HfZrO₄ (space group Pc), S_O, polar orthorhombic phase, Hf and Zr in alternate (001) planes, charge +3, spin 1/2, on the O site with 2 Hf and 1 Zr at a mean 2.11 Å, about C1 symmetry, nucleus: S with 1 O at 1.64 Å, 1 Zr at 2.46 Å and 3 Hf at 2.51 to 3.03 Å, part of the defect and with the most spin
functional: DFT-HSE06
remark: this charge is never the stable one; the isotropic part lacks core polarization
smallest-magnitude principal value of the ³³S hyperfine tensor: 65.6 MHz
intermediate-magnitude principal value of the ³³S hyperfine tensor: 69.6 MHz
largest-magnitude principal value of the ³³S hyperfine tensor: 210 MHz